{"compound": "Sr3Ho2O6", "space_group": "R-3c, rhombohedral", "method": "HSE06", "ρ_calc [g/cm³]": 6.57, "E_hull (compound itself excluded from the hull) [meV atom⁻¹]": 108}
{"compound": "CoCrO(AsO4)", "space_group": "C2/c", "method": "r2SCAN+U", "volume per atom [Å³/atom]": 11.6}
{"compound": "TlCuThTe3", "space_group": "Cmcm, orthorhombic", "method": "r2SCAN+rVV10", "volume per atom [Å³/atom]": 31.8}
{"compound": "double perovskite strontium copper tellurate", "method": "r2SCAN", "ρ_calc [g/cm³]": 6.12, "E_hull (compound itself excluded from the hull) [meV atom⁻¹]": -5, "cohesive energy (E_coh) [eV/atom]": 4.71}
{"compound": "Li2Ti3Ag5", "space_group": "P4/nmm, tetragonal", "method": "PET-MAD, Reuss's bound at 300 K (on a structure that the potential relaxed and DFT didn't)", "MLFF Reuss bound on the bulk modulus at T = 300 K [GPa]": 67}
{"compound": "Tl3VBr5", "space_group": "P63/mcm", "method": "r2SCAN+U", "volume per atom [Å³/atom]": 30.7}
{"compound": "Mn4CuBi4", "space_group": "P-3m1, trigonal", "method": "r2SCAN+rVV10", "volume per atom [Å³/atom]": 22.4}
{"compound": "barium chromate(V)", "space_group": "C2, monoclinic", "method": "r2SCAN", "ρ_calc [g/cm³]": 5.24, "E_hull (compound itself excluded from the hull) [meV atom⁻¹]": -37, "cohesive energy (E_coh) [eV/atom]": 5.48, "observed": "Ba3Cr2O8 (hexagonal, R-3m): density = 5.25 g/cm³ (298 K)"}
{"compound": "NaMn2SbTe", "space_group": "I41md, tetragonal", "method": "r2SCAN", "ρ_calc [g/cm³]": 4.57, "cohesive energy (E_coh) [eV/atom]": 3.00}
{"compound": "NaEuS2", "space_group": "R-3m, rhombohedral", "method": "r2SCAN", "shear modulus μ [GPa]": 26, "modulus of elasticity [GPa]": 65}
{"compound": "KPbF3", "space_group": "R3c", "method": "PBE0", "calculated Eg [eV]": 5.94}
{"compound": "lithium thiogallate", "space_group": "I-42d, tetragonal", "method": "DD-RSH-CAM with spin-orbit coupling", "calculated DD-RSH-CAM Eg(min. direct) − Eg(fundamental) [eV]": 0.00}
{"compound": "cesium chloride", "space_group": "I4/mmm, tetragonal", "method": "PBE", "ρ_calc [g/cm³]": 2.05, "E_hull (compound itself excluded from the hull) [meV atom⁻¹]": 50, "cohesive energy (E_coh) [eV/atom]": 3.03, "observed": "CsCl (CsCl type, Pm-3m): density = 3.988 g/cm³; CsCl (Pm-3m): cohesive energy = 151.3 kcal/mol"}
{"compound": "Mo3O6(PO4)2", "space_group": "C2, monoclinic", "system": "element: Li", "method": "r2SCAN+U", "average Li insertion potential [V]": 3.74, "Li intercalation capacity [mAh/g]": 91}
{"compound": "Cs2Co3Se4", "space_group": "Ibam, orthorhombic", "method": "r2SCAN+rVV10", "maximum local magnetic moment [μ_B]": 2.29, "spontaneous magnetization [T]": 0.00, "energy gain of the FM state over the most stable alternative spin configuration [meV per magnetic atom]": -151}
{"compound": "potassium tetrafluoroaurate", "space_group": "I4/mcm, tetragonal", "method": "r2SCAN", "formation energy from the elements [eV/atom]": -1.97}